| formula | symmetry | system | method | result |
|---|---|---|---|---|
| Al$_{2}$Au$_{2}$Sm | #129 | (001) surface, Au-terminated, with 2 Al beneath and, on the other side, Sm-terminated, with Al beneath | DFT-r2SCAN | mean surface energy γ 1.55 J m⁻²; mean surface stress (f$_{xx}$ + f$_{yy}$)/2 (tension positive) 0.1 N/m |
| SnPt$_{4}$Ni$_{3}$ | #139 | (101) surface, Ni-terminated, with Pt and Ni beneath and, on the other side, Pt-terminated, with Sn beneath | DFT-r2SCAN | mean surface energy γ 1.99 J m⁻²; mean surface stress (f$_{xx}$ + f$_{yy}$)/2 (tension positive) 2.2 N/m |
| AlCuTeS | #24 | (011) surface, S-terminated, with Al beneath and, on the other side, Cu-terminated, with Te beneath | DFT-r2SCAN | mean surface energy γ 0.32 J m⁻²; mean surface stress (f$_{xx}$ + f$_{yy}$)/2 (tension positive) 0.3 N/m |
| MgCa$_{14}$Ba | #38 | (011) surface, terminated by 4 Ca, with Ca$_{3}$Mg beneath and, on the other side, BaCa$_{3}$-terminated, with 4 Ca beneath | DFT-r2SCAN | mean surface energy γ 0.48 J m⁻²; mean surface stress (f$_{xx}$ + f$_{yy}$)/2 (tension positive) 0.1 N/m |
| AgMgLa | #189 | (11-21) surface, Mg-terminated, with Ag beneath and, on the other side, terminated by 2 Ag, with 2 La beneath | DFT-r2SCAN | mean surface energy γ 0.86 J m⁻²; mean surface stress (f$_{xx}$ + f$_{yy}$)/2 (tension positive) 0.4 N/m |
| ordered CuGaSe$_{0.5}$S$_{1.5}$ | #5 | (11-1) surface, GaS$_{2}$-terminated, with Cu beneath and, on the other side, CuGaSeS-terminated, with Cu beneath | DFT-r2SCAN | mean surface energy γ 0.50 J m⁻²; mean surface stress (f$_{xx}$ + f$_{yy}$)/2 (tension positive) 0.5 N/m |
| Sn$_{2}$Al$_{2}$Sr$_{3}$ | #71 | (101) surface, Al-terminated, with Al beneath and, on the other side, Sr-terminated, with Sn beneath | DFT-r2SCAN | mean surface energy γ 0.87 J m⁻²; mean surface stress (f$_{xx}$ + f$_{yy}$)/2 (tension positive) 0.7 N/m |
| SnCu$_{3}$ | #139 | (001) surface, terminated by 2 Cu, with CuSn beneath and, on the other side, CuSn-terminated, with 2 Cu beneath | DFT-r2SCAN | mean surface energy γ 1.18 J m⁻²; mean surface stress (f$_{xx}$ + f$_{yy}$)/2 (tension positive) 0.6 N/m |
| MgHg2Te3 | Cc | (110) surface, ending in Te over Hg and Te and, on the other side, ending in Hg over Te and Hg | r2SCAN+rVV10 | mean surface energy γ 0.40 J m⁻²; mean surface stress (f$_{xx}$ + f$_{yy}$)/2 (tension positive) 0.0 N/m |
| Y4C7 | P21/c | (010) surface, ending in half a plane of Y over C | DFT-r2SCAN | mean surface energy γ 2.03 J m⁻²; mean surface stress (f$_{xx}$ + f$_{yy}$)/2 (tension positive) -0.4 N/m |
| DyPdZn | P-62m | (0001) surface, ending in Pd2Zn3 over Dy3Pd and, on the other side, ending in Dy3Pd over Pd2Zn3 | DFT-r2SCAN | mean surface energy γ 1.32 J m⁻²; mean surface stress (f$_{xx}$ + f$_{yy}$)/2 (tension positive) 0.6 N/m |
| Sc$_{3}$P | #62 | (100) surface, terminated by half a layer of Sc, with Sc beneath and, on the other side, terminated by half a layer of Sc, with P beneath | DFT-r2SCAN | mean surface energy γ 1.57 J m⁻²; mean surface stress (f$_{xx}$ + f$_{yy}$)/2 (tension positive) 1.2 N/m |
| V$_{2}$Sr$_{3}$H$_{2}$O$_{5}$ | #71 | (103) surface, H-terminated, with Sr and VO beneath and, on the other side, H-terminated, with O, Sr and VO beneath | DFT-r2SCAN | mean surface energy γ 1.28 J m⁻²; occupied surface-state energy relative to the VBM 0.57 eV; mean surface stress (f$_{xx}$ + f$_{yy}$)/2 (tension positive) 0.7 N/m |
| SnAuSm | #186 | (0001) surface, Au-terminated, with Sn beneath and, on the other side, Sm-terminated, with Sn beneath | DFT-r2SCAN | mean surface energy γ 1.34 J m⁻²; mean surface stress (f$_{xx}$ + f$_{yy}$)/2 (tension positive) 0.7 N/m |
| Os$_{2}$YbSi$_{2}$ | #139 | (101) surface, Yb-terminated, with Os beneath and, on the other side, Os-terminated, with Si beneath | DFT-r2SCAN | mean surface energy γ 2.47 J m⁻²; mean surface stress (f$_{xx}$ + f$_{yy}$)/2 (tension positive) 1.1 N/m |
| MgAg2Ga | Fm-3m | (111) surface, ending in Mg over Ag and, on the other side, ending in Ag over Ga | DFT-r2SCAN | mean surface energy γ 0.99 J m⁻²; mean surface stress (f$_{xx}$ + f$_{yy}$)/2 (tension positive) 0.9 N/m |
| CdZnS2 | Pmc21 | (100) surface, ending in ZnS over CdS and, on the other side, ending in CdS over ZnS | DFT-r2SCAN | mean surface energy γ 0.44 J m⁻²; mean surface stress (f$_{xx}$ + f$_{yy}$)/2 (tension positive) 0.2 N/m |
| Zn$_{5}$Ba | #63 | (001) surface, BaZn$_{3}$-terminated, with 2 Zn beneath and, on the other side, terminated by 2 Zn, with BaZn$_{3}$ beneath | DFT-r2SCAN | mean surface energy γ 0.98 J m⁻²; mean surface stress (f$_{xx}$ + f$_{yy}$)/2 (tension positive) 0.5 N/m |
| Ga$_{3}$MgSr | #119 | (101) surface, Mg-terminated, with Ga beneath and, on the other side, Sr-terminated, with Ga beneath | DFT-r2SCAN | mean surface energy γ 0.95 J m⁻²; mean surface stress (f$_{xx}$ + f$_{yy}$)/2 (tension positive) 1.4 N/m |
| HgSbAs | #160 | (10-110) surface, Hg-terminated, with As beneath and, on the other side, Sb-terminated, with As beneath | r2SCAN+rVV10 | mean surface energy γ 0.38 J m⁻²; mean surface stress (f$_{xx}$ + f$_{yy}$)/2 (tension positive) 0.3 N/m |
| Sc$_{9}$Te$_{2}$ | #36 | (021) surface, Sc-terminated, with Sc and 3 Sc beneath and, on the other side, terminated by 2 Sc, with 2 Sc beneath | DFT-r2SCAN | mean surface energy γ 1.08 J m⁻²; mean surface stress (f$_{xx}$ + f$_{yy}$)/2 (tension positive) 0.8 N/m |
| Ru$_{3}$Er$_{2}$Ge$_{5}$ | #72 | (110) surface, terminated by half a layer of Er, with Ge beneath and, on the other side, terminated by half a layer of Er, with 2 Ge beneath | DFT-r2SCAN | mean surface energy γ 1.66 J m⁻²; mean surface stress (f$_{xx}$ + f$_{yy}$)/2 (tension positive) 1.6 N/m |
| Zr6Pd7Al16 | Fm-3m | (110) surface, ending in Zr2Pd3Al8 over 2 Al and, on the other side, ending in 2 Al over 2 Zr | DFT-r2SCAN | mean surface energy γ 1.74 J m⁻²; mean surface stress (f$_{xx}$ + f$_{yy}$)/2 (tension positive) 2.3 N/m |
| ZrSc$_{6}$Y | #187 | (10-10) surface, ScZr-terminated, with 2 Sc beneath and, on the other side, YSc-terminated, with 2 Sc beneath | DFT-r2SCAN | mean surface energy γ 1.33 J m⁻²; mean surface stress (f$_{xx}$ + f$_{yy}$)/2 (tension positive) 0.8 N/m |